oxygen vacancy (V_O) in the vicinity of the GeO$_{2}$/Ge(111) interface, at a depth of 1.4 Å in amorphous GeO$_{2}$ from interface 1, 2-fold coordinated by Ge by r2SCAN meta-GGA (remark: one site in one model; one charge is only metastable; not converged with the cell's size; the same calculation in HSE06 missed its lab check) → thermodynamic charge-state transition energy (+2/+1) from the top of the germanium valence band -0.46 eV, thermodynamic charge-state transition energy (+1/0) from the top of the germanium valence band -1.65 eV